We ran DFT (r2SCAN) on triclinic VW<sub>8</sub>O<sub>25</sub> (vanadium tungsten oxide) [P-1] and found that its energy relative to the most stable decomposition products is 19 meV/atom and its electronic density of states at the Fermi level N(E<sub>F</sub>) is 0.13 per eV per atom. We ran DFT (r2SCAN) on tetragonal Li<sub>2</sub>SnBr<sub>6</sub> (lithium tin bromide) [P4<sub>2</sub>/mnm] and found that its energy relative to the most stable decomposition products is 55 meV/atom. We ran DFT (r2SCAN) on monoclinic Pt<sub>2</sub>GeAsSe<sub>2</sub> [P2<sub>1</sub>] (remark: with spin-orbit coupling) and found that its energy relative to the most stable decomposition products is 57 meV/atom. We ran DFT (r2SCAN) on Cu3Cd2Zn2Al3Te8Se2 [C2] and found that its energy relative to the most stable decomposition products is 33 meV/atom.